Simulation summary

| crystal | symmetry | case | method | remark | result | experimental value |
|---|---|---|---|---|---|---|
| tetragonal cupric oxide | P4_2/mmc | Au-on-Cu substitution, 1 of 16 replaced | LDA | doubtful: it includes the strain energy of another functional's geometry | substitution energy E_sub 1.39 eV | - |
| tetragonal Ba-Pt-In compound BaPtIn3(1 0 0) surface | P4/nmm | t_film = 4.8 Å | r2SCAN | doubtful | mean density of states in a window of roughly ±0.2 eV centred on EF 0.521 states/eV per atom | - |
| cubic Ta-Ir compound TaIr7 | Fm-3m | neutral Ta on the Ir site (next to 10 Ir and 2 Ta), in the iridium-rich limit, using a cell of 32 atoms | PET-OMAD-S (machine-learned potential) | - | energy of formation 1.87 eV | - |
| tetragonal La-Y-Au compound LaY4Au5(1 1 0) surface | P4/mmm | t_film = 5.0 Å | r2SCAN+SOC | - | computed bandgap energy 0.00 eV | - |
| orthorhombic Fe-Ni-Pt-In compound Fe2NiPt4In | Fmmm | - | MACE-MPA-0 (machine-learned potential) | - | volume 14.9 Å³ per atom | - |
| orthorhombic La2AgSi3 (lanthanum silver silicide) | Fmmm | - | LDA | - | mean density of states in a window of roughly ±0.4 eV centred on EF 0.397 states/eV per atom | - |
| monoclinic BaSr4O5 (barium strontium oxide) | C2/m | - | r2SCAN | - | E_form -2.92 eV per atom | - |
| tetragonal Rh2SrSiAs(1 0 0) surface | I4mm | t_film = 4.1 Å | r2SCAN | - | γ_surf 1.32 J/m² | - |
| Rh5CoAl4 | P4/mmm | (110) surface, 4.2 Å film | PBEsol | - | net spin moment 0.27 μB/atom | - |
| tetragonal Mg-Zr-Ag compound MgZrAg | P4/nmm | - | r2SCAN+SOC | - | mean density of states in a window of roughly ±0.2 eV centred on EF 0.338 states/eV per atom | - |
| orthorhombic Sc3Se2S(0 0 1) surface | Immm | t_film = 22.8 Å | HISS | - | E_vac − EF 2.97 eV | - |
| monoclinic BiNi2SbAsP | P2_1 | - | HSE06 | doubtful: it includes the strain energy of another functional's geometry | ΔE_mix vs. P21 Ni2BiSbAs2 and P21 Ni2BiSbP2 12.22 meV per atom | - |
| tetragonal SrCaNb2O6 (strontium calcium niobium oxide) | I-42m | Bi-on-Ca substitution, 1 of 4 replaced | AM05 | doubtful: it includes the strain energy of another functional's geometry | substitution energy E_sub 5.59 eV | - |
| cubic Nb6TeSe | Pm-3 | - | HSE06 | - | E_form -0.28 eV per atom | - |
| B-niobium pentoxide | - | Ca-on-Nb substitution, 1 of 8 replaced | r2SCAN50 | doubtful | computed widest DOS gap near the Fermi level EF 5.880 eV | undoped Nb2O5 (amorphous): band gap 3.4 eV |
| Ba2SnTe3 | C2/c | (001) surface, 4.5 Å film | r2SCAN | - | γ_surf 0.40 J/m² | - |
| orthorhombic TaNb2Si6 (tantalum niobium silicide) | C222 | - | PET-OMat-S (machine-learned potential) | - | B0 175 GPa | - |
| AlGaGe2O7 | Cc | - | PBEsol0 | - | computed bandgap energy 5.75 eV | - |
| GaLiSi2O6 clinopyroxene | C2/c | Ge-on-Si substitution, 1 of 8 replaced | SOGGA | doubtful: it includes the strain energy of another functional's geometry | substitution energy E_sub 3.48 eV | - |
| orthorhombic CaMgFe6O10 (calcium magnesium iron oxide) | Amm2 | - | r2SCAN | - | E_form -1.91 eV per atom | - |
| tetragonal Hf4NbC5 (hafnium niobium carbide) | I4/m | W-on-Nb substitution, 1 of 4 replaced | PBEsol | - | mean density of states in a window of roughly ±0.4 eV centred on EF 0.236 states/eV per atom | - |
| ZrPbO4 | I41/a | - | PBEsol | - | E_form -2.16 eV per atom | - |
| monoclinic Al2In3AsSb4 | C2 | neutral interstitial Al, pure-element reservoirs, 30-atom supercell | r2SCAN | - | energy of formation 2.68 eV | - |
| FeCoPt2 | I4/mmm | (100) surface, 9.4 Å film | PBEsol | - | E_vac − EF 5.08 eV | - |
| tetragonal Zr-Ag-Al compound Zr2AgAl2(1 0 0) surface | P4/mbm | t_film = 6.6 Å | r2SCAN | - | γ_surf 1.90 J/m² | - |
| tetragonal Ir-Cu-Zn compound Ir2CuZn5 | I4/mmm | Pd-on-Ir substitution, 1 of 8 replaced | PBEsol | - | substitution energy E_sub -0.61 eV | - |
| hexagonal MoWSe3Te | P-6m2 | neutral Te on the W site, pure-element reservoirs, 48-atom supercell | rVV10 | doubtful | energy of formation 4.53 eV | - |
| tetragonal BaAg2Sb2 (barium silver antimonide) | P4/nmm | - | PBEsol | - | E_form -0.53 eV per atom | - |
| tetragonal La7Bi3N2 (lanthanum bismuth nitride) | I4/mmm | - | r2SCAN+SOC | - | mean density of states in a window of roughly ±0.4 eV centred on EF 0.762 states/eV per atom | - |
| orthorhombic Ba-Sn-Bi compound Ba2SnBi2(0 0 1) surface | Immm | t_film = 10.2 Å | HISS | doubtful: it includes the strain energy of another functional's geometry | γ_surf 0.69 J/m² | - |
| tetragonal BaZn2AlGe (barium zinc aluminum germanide) | I4mm | (1 0 0) face, t_film = 13.3 Å | LDA | - | mean density of states in a window of roughly ±0.2 eV centred on EF 0.369 states/eV per atom | - |
| Ca2AgAu3Ge2S4Se4 | P2 | - | PBEsol+D3 | doubtful: it includes the strain energy of another functional's geometry | E_form -0.60 eV per atom | - |